Computed values

PBE0@PBE run on SnSO₄, ultrathin sheet finished: calculated band gap Eg = 6.3 eV
SevenNet-l3i5 (machine-learned potential) run on HfZrGe₂O₈ (space group I4̄m2) finished: G_VRH = 83.45 GPa, VRH Young's modulus = 219.3 GPa, elastic constant C11 = 344.6 GPa, elastic constant C12 = 74.64 GPa, elastic constant C13 = 134.5 GPa, elastic constant C33 = 421.1 GPa
PBE run on CaYAgGe (space group C2/m), (100)-oriented surface, slab thickness = 16.6 Å finished: surface energy σ = 0.6 J/m²
PBE run on Bi₄Te₂Se (space group R3̄m), (112̄0)-oriented surface, slab thickness = 6.6 Å finished: calculated band gap Eg = 0.0 eV
PBEsol run on orthorhombic YTiO₃, (001)-oriented surface, slab thickness = 5.2 Å finished: work function φ = 3.0 eV
PBEsol run on Pb2TeO5 (space group C2/c), neutral Te-on-Pb antisite, 32-atom cell, from the pure elements finished: defect formation energy = 2.1 eV
PBEsol run on Ge5SiN8 (space group I-4), neutral N vacancy (next to 3 Ge), 28-atom cell finished: mean outward relaxation of the nearest neighbours around the defect = -0.124 Å, largest displacement of a host atom = 0.216 Å
LDA run on ε-Au₃In, (100)-oriented surface, slab thickness = 9.4 Å finished: work function φ = 5.2 eV
PBEsol run on NaLiSe (space group F4̄3m) finished: conduction-band effective mass = 0.25 m_e
PBE run on CuAu-type LiBi, (110)-oriented surface, slab thickness = 4.7 Å finished: work function φ = 3.5 eV
r2SCAN run on ordered PdGe₀.₅Si₀.₅ (space group Pmn2₁), (100)-oriented surface, slab thickness = 5.2 Å finished: work function φ = 4.6 eV
PBE run on Al4As3P (space group P-43m) (remark: doubtful: it includes the strain energy of another functional's geometry) finished: excess enthalpy over a mechanical mixture of F4̄3m AlP and F4̄3m AlAs = 5.992 meV/atom
PBEsol run on Ti2PtNiGe2 (space group R3m), (11-20) surface, 6.1 Å film finished: surface energy σ = 2.2 J/m²
r2SCAN+D3(BJ) run on Al3P2As (space group Pmn21), (100) surface, 3.9 Å film finished: CBM depth below vacuum = 3.7 eV
PBEsol run on In₇P₅As₂ (space group Cm) finished: a = 7.268 Å, cell length b = 29.41 Å, c lattice constant = 4.202 Å
r2SCAN run on ordered Cs₀.₂₅Rb₀.₇₅ (space group Fm3̄m), (110)-oriented surface, slab thickness = 16.0 Å finished: work function φ = 2.2 eV